Computed values

PBEsol on r²SCAN geometries gives the point defect Y<sub>Ir</sub> in AlIr in #221 (remark: not checked against measurements; may not be converged with the cell's size) a defect formation energy of dissolved Y, chemical potentials fixed by bulk Y and bulk Ir of 3.35 eV.